DFT results

formula  case  method  remark  frequency at which the cumulative κ_L reaches 50% of its total [THz]  phonon mean free path ℓ at which the normalised accumulated κ is 50% [nm]
monoclinic gallium oxide  substitutional Au impurity at the Ga site, octahedral Ga position, charge q = 0, defect density 1e20 cm⁻³, BTE-RTA at 300 K  r²SCAN + T-matrix and Boltzmann transport  this method missed its lab check  2.0  73